ErCr4Al8 (I4/mmm): calculated and measured properties

### Lattice constant c
| source | value | notes |
|---|---|---|
| GGA-PBE | 5.05 Å | calculated |
| experiment | 5.123 Å | CeMn4Al8 type |

### Lattice constant a
| source | value | notes |
|---|---|---|
| GGA-PBE | 8.909 Å | calculated |
| experiment | 8.901 Å | CeMn4Al8 type |